DFT results

1. ErCoC in P42/mmc: PBEsol maximum site-projected spin moment 2.672 Bohr magnetons
2. cesium tetrafluoromanganate(II) (Cs₂MnF₄) in I4/mmm, tetragonal: PBEsol+SOC maximum site-projected spin moment 4.550 Bohr magnetons, maximum absolute local orbital moment 0.000 Bohr magnetons